Q: What does HSE06 give for TiPtSb [F-43m]?
A: The calculated energy band gap is 0.00 eV.

Task: estimate the VASP (PBE, rigid bands) result for Cl|Si2Ge2Si2|NC at +1.5% strain with 16×10¹² holes per cm².
Answer: Stark shift of Eg -117 meV, applied gate bias -1.95 V and capacitive equivalent oxide thickness (CET) 1.71 nm